Simulation summary

Crystal & System & Method & Remark & IR band intensity per simulation cell (electric field along the surface normal) [km/mol] \\
\hline
α-cristobalite SiO$_{2}$(101) with a single-silanol density of 4.9 nm⁻² & band of the antisymmetric Hf-Cl stretch of Cl bonded to Hf (mixed with the skeletal bend at Hf bonded to two Cl and three O; 2 modes per cell) at the reacting site after the step O-HfCl3* + iPrOH → O-HfCl2(OiPr)* + HCl (earlier: HfCl4 binds at O-H and loses Cl as HCl), 1.6 nm² supercell & r2SCAN+rVV10 & not checked against measurements; the product may have lower forms; less sure, as it couples to atoms that were held & 10 \\
H-terminated Si(100)-(2×1) (one H per dimer atom) & band of the bend of CH bonded to two C and Ru (mixed with the skeletal bend at CH bonded to two C and Ru; the 6th highest in wavenumber of 6 such; 5 modes per cell) at the reacting site after the step Si-H* + RuCp2 → Si-Ru(C5H5)* + CpH, 1.2 nm² supercell & r2SCAN+rVV10 & not checked against measurements; the product may have lower forms & 15 \\